Simulation summary

crystal	symmetry	case	functional	remark	result	lab value
Mg3ZnO4	R-3m	-	hybrid DFT (HSE06)	doubtful: it includes the strain energy of another functional's geometry	relative energy E_rel (reference: Pm3̄m structure) 1.68 meV atom⁻¹	-
Cu₃Ge	I4/mmm, #139	-	PET-OMat-S (machine-learned potential)	-	relative energy E_rel (reference: Pm3̄m structure) -4.60 meV atom⁻¹	-
cubic TaKO₃	-	initial structure: P4mm	DFT-PBEsol	-	relative energy E_rel (reference: Pm3̄m structure) 0.00 meV atom⁻¹; ν (Hill average) 0.239; speed of sound (longitudinal, polycrystalline) 7.325 km s⁻¹; polycrystalline transverse sound velocity 4.290 km s⁻¹; elastic-constant Debye temperature TD 606.9 K	Poisson's ratio 0.27, Debye temperature 594 K (cubic perovskite, from elastic constants)
AuPd₃	I4/mmm, #139	-	hybrid DFT (HSE06)	doubtful: it includes the strain energy of another functional's geometry	relative energy E_rel (reference: Pm3̄m structure) 2.32 meV atom⁻¹	-
GaSc₃O	Pmmm, #47	-	WC	doubtful: it includes the strain energy of another functional's geometry	relative energy E_rel (reference: Pm3̄m structure) 98.69 meV atom⁻¹	-
Ni3Sn	I4/mmm	-	MACE-MPA-0 (machine-learned potential)	-	relative energy E_rel (reference: Pm3̄m structure) 20.34 meV atom⁻¹	-